Calculated properties

According to RPBE on rescaled r2SCAN geometries, P at a vacancy trap on the Ni sublattice of Ni2Si [Pnma] (energetically most favorable Ni site, P adjacent to 8 Ni, one Si atom leaving its site to form the antisite Si_Ni) (remark: not checked against measurements; the lowest interstitial has a host atom off its site, which may take a high barrier to reach; in the undisturbed crystal it would dissolve less, bind to vacancies more strongly and perhaps move faster; includes the vacancy's move to another kind of site) has a binding energy of interstitial P to the vacancy (positive if they attract, without zero-point energy) of 2.19 eV and a binding energy of interstitial P to the vacancy (positive if they attract, with zero-point energy from r2SCAN) of 2.20 eV.

At the RPBE on rescaled r2SCAN geometries level, P at a vacancy trap on the Si sublattice of NbSi2 [P6_222] (phosphorus with 5 Nb and 7 Si in its coordination shell) (remark: not checked against measurements) shows a binding energy of interstitial P to the vacancy (positive if they attract, without zero-point energy) of 5.39 eV and a binding energy of interstitial P to the vacancy (positive if they attract, with zero-point energy from r2SCAN) of 5.40 eV.